Calculated properties

Ti at the Σ13 (31-40)[0001] symmetric tilt grain boundary in hcp Ru, substituting for Ru 0.6 Å from the boundary plane, one solute atom per 0.83 nm² by DFT (r2SCAN) (remark: this method missed its lab check) -> ΔE$_{seg}$ (bulk Ru substitutional reference, negative = exothermic segregation) -0.27 eV